Calculated properties

Crystal & Symmetry & System & Theory & Result \\
\hline
Ag₅PtMg₆(010) & Cmmm, orthorhombic & - & r2SCAN & H₂O adsorption energy using the regularized-restored SCAN (r²SCAN) functional -0.65 eV; NH₃ adsorption energy using the regularized-restored SCAN (r²SCAN) functional -0.81 eV; ΔEad(H₂O) − ΔEad(NH₃) from DFT with r²SCAN 0.159 eV \\
Be₂Mo₅B₄(010) & Cmmm, orthorhombic & - & r2SCAN & H₂O adsorption energy using the regularized-restored SCAN (r²SCAN) functional -0.88 eV \\
AgCu(001) & P4/nmm, tetragonal & - & r2SCAN & H₂O adsorption energy using the regularized-restored SCAN (r²SCAN) functional -0.26 eV; NH₃ adsorption energy using the regularized-restored SCAN (r²SCAN) functional -0.40 eV; ΔEad(H₂O) − ΔEad(NH₃) from DFT with r²SCAN 0.133 eV \\
Ru₂Mn₂Cu₃CaO₁₂(110) & Pn3̄, cubic & slab: large & r2SCAN & H₂O adsorption energy using the regularized-restored SCAN (r²SCAN) functional -0.81 eV; NH₃ adsorption energy using the regularized-restored SCAN (r²SCAN) functional -1.70 eV; ΔEad(H₂O) − ΔEad(NH₃) from DFT with r²SCAN 0.891 eV \\